r2SCAN gives amorphous Ti37Al27C36 with one added Ta atom (largest-void insertion with ionic relaxation, mean of the per-site values) (remark: a learned potential made the glass) a magnetic moment on Ta at its relaxed site of 0.0 μ_B and a separation of the tantalum atom from its closest neighbor in the relaxed state of 2.13 Å.